Calculated properties

1. (100) SnCaKRbO$_{4}$ surface [I-4, #82]: DFT (r2SCAN) (remark: on (100), next to Ca, K and O) final-state energy for H$_{2}$ dissociation onto adjacent sites (r2SCAN) -0.80 eV
2. ReAuSr$_{2}$O$_{6}$ [P2$_{1}$/c, #14]: hybrid DFT (HSE06) calculated energy gap 3.16 eV
3. Sc2ZrTi2N5 [R-3m]: DFT (r2SCAN) V/N 10.7 Å^3/atom
4. (11-20) Bi$_{3}$Ba$_{7}$KTe$_{3}$ surface [R3, #146]: r2SCAN+rVV10 E$_{surf}$ 0.62 J m-2
5. zinc-blende LaN: DFT (r2SCAN) enthalpy of formation -1.45 eV atom⁻¹ [experiment: LaN (rock salt, Fm-3m): formation enthalpy = -302 kJ/mol]
6. (010) Rh$_{4}$NbTiMg$_{4}$ surface [Cmmm, #65]: learned potential, on a structure that it relaxed and DFT didn't E$_{ads}$ of CO (MLIP energy and geometry, no DFT relaxation) -0.46 eV
7. Co$_{8}$TeO$_{32}$S$_{7}$ [Cmm2, #35]: hybrid DFT (HSE06) (remark: the magnetic order is undecided) max. atomic moment 2.63 μB, magnetic polarization J 0.00 T, ferromagnetic stabilization energy relative to the lowest competing magnetic order -6 meV per magnetic atom
8. GaAsO$_{3}$ [P-1, #2]: r2SCAN+rVV10 interlayer sliding barrier 6.96 meV Å⁻², interlayer sliding barrier (at the harder gap if there are two) 6.96 meV Å⁻²
9. (001) TiO$_{2}$ surface [Cm, #8]: DFT (r2SCAN) E$_{surf}$ 0.38 J m-2 [experiment: TiO2 (rutile, P42/mnm): mean surface energy = 2.2 J/m² (calorimetry)]
10. BaGeB$_{2}$O$_{6}$ [I4/m, #87]: r2SCAN+rVV10 net magnetization 0.00 μB per atom
11. MgAu2SnO4 [C2/c]: DFT (r2SCAN) enthalpy of formation -1.47 eV atom⁻¹
12. Sn$_{2}$Sr$_{3}$Se$_{5}$ [P1, #1]: r2SCAN+rVV10 net magnetization 0.00 μB per atom
13. (0001) RhTlGeSeS$_{3}$ surface [R-3, #148]: DFT (r2SCAN) E$_{surf}$ 0.07 J m-2
14. Al$_{5}$Cu$_{2}$Li$_{3}$S$_{10}$ [I-42d, #122]: DD-RSH-CAM with spin-orbit coupling calculated energy gap 4.56 eV
15. ZnHfSi [I4/mmm, #139]: DFT (r2SCAN) net magnetization 0.00 μB per atom
16. Tl2Ba2HfNb2O10 [Cmcm]: DFT (r2SCAN) net magnetization 0.00 μB per atom
17. SrLaCuSe3 [Pnma]: DFT (r2SCAN) net magnetization 0.00 μB per atom
18. PtIrRe [Pnma, #62]: r2SCAN+rVV10 net magnetization 0.00 μB per atom
19. Sc6Ta3C6S2Br [P-3m1]: a calculation of the electrons' pair interaction (RPA screening on LDA's bands) dimensionless screened Coulomb repulsion μ 0.20
20. NdIr2Si2 [P4/nmm], (101) surface: DFT (r2SCAN) E$_{surf}$ 1.81 J m-2
21. MgMnIrSn [F-43m]: DFT (r2SCAN) crystallographic density D$_{x}$ 9.84 g/cm³, energy of cohesion 4.08 eV atom⁻¹, DOS at E$_{F}$ 0.193 per eV per atom
22. Cd4(NO3)F7 [C2/m]: HSE06+D3 enthalpy of formation -1.74 eV atom⁻¹
23. Sn$_{2}$Hf$_{5}$B$_{8}$ [P-6m2, #187]: DFT (r2SCAN) crystallographic density D$_{x}$ 10.73 g/cm³, decomposition energy ΔE$_{d}$ (compound minus competing phases) 27 meV/atom, energy of cohesion 6.74 eV atom⁻¹, DOS at E$_{F}$ 0.18 per eV per atom
24. K5V2O6(O2)3 [P1]: DFT (r2SCAN) crystallographic density D$_{x}$ 2.59 g/cm³, decomposition energy ΔE$_{d}$ (compound minus competing phases) 88 meV/atom, energy of cohesion 4.27 eV atom⁻¹
25. WMg$_{3}$O$_{6}$ [R3, #146]: hybrid DFT (HSE06) V/N 10.5 Å^3/atom
26. Cd$_{2}$Pb$_{3}$S$_{3}$F$_{4}$ [C2, #5]: DFT (r2SCAN) crystallographic density D$_{x}$ 6.63 g/cm³, decomposition energy ΔE$_{d}$ (compound minus competing phases) 33 meV/atom, energy of cohesion 3.54 eV atom⁻¹
27. Sc$_{4}$Eu$_{3}$O$_{9}$ [R3, #146]: DFT (r2SCAN) calculated energy gap 0.23 eV
28. GaLa$_{2}$O$_{2}$Cl [P4/nmm, #129]: r2SCAN+rVV10 crystallographic density D$_{x}$ 5.52 g/cm³, decomposition energy ΔE$_{d}$ (compound minus competing phases) 105 meV/atom, energy of cohesion 5.96 eV atom⁻¹, DOS at E$_{F}$ 0.17 per eV per atom
29. (001) Bi$_{2}$Ga$_{4}$Co$_{5}$ surface [C2/m, #12]: DFT (r2SCAN) work function Φ 3.95 eV
30. Re$_{2}$Zn$_{2}$PbTeO$_{14}$ [P-31c, #163]: r2SCAN+rVV10 enthalpy of formation -1.47 eV atom⁻¹
31. (101) Ga$_{6}$AgSr surface [P4/mmm, #123]: DFT (r2SCAN) work function Φ 3.50 eV
32. Hf$_{3}$Ca$_{2}$Sr$_{4}$O$_{10}$S$_{2}$ [P2$_{1}$/c, #14]: DFT (r2SCAN) high-frequency dielectric constant ε$_{∞}$ (r2SCAN) 4.09